Computed values

PBEsol gives rutile-phase TiO2 containing 2 La in place of Ti and 1 vacant O site per 16 formula units (minimum-energy configuration among those tried, relaxed to σ = 0, SG P1, ideal rutile axes a ≤ b, one domain, 0 K, constant strain) (remark: the same calculation in r2SCAN+rVV10 missed its lab check; the rutile cell is partly reconstructed; the rutile cell can't hold a distortion that may lower it; a very soft mode makes the permittivity uncertain along one axis; the cell is polar, so this may be a frozen ferroelectric's response; undoped rutile TiO2 comes out much too soft) a middle principal static permittivity of 67.2 and a highest principal static permittivity of 230.